compound, symmetry, case, functional, B0 [GPa], measured
TiRu, "Pm3̄m, #221", with the lattice vectors of HfRu, DFT (PBEsol), 110, -
PbSi₁₁, "P3m1, #156", -, GFN1-xTB (tight binding), 71, -
cubic perovskite lead hafnate, -, -, PET-OMat-S (machine-learned potential), 166, "PbHfO3 (orthorhombic perovskite, Pbam): bulk modulus = 142 GPa"
Co3NiGeSi3, R3, -, GFN1-xTB (tight binding), 165, -